Sr4In2Zn6Sn3Ge5 in #42, (001) plane strained biaxially by -1.5% | DFT-PBEsol (remark: doubtful) | electronic density of states near the Fermi level (within about 0.4 eV): 0.217 states/eV per atom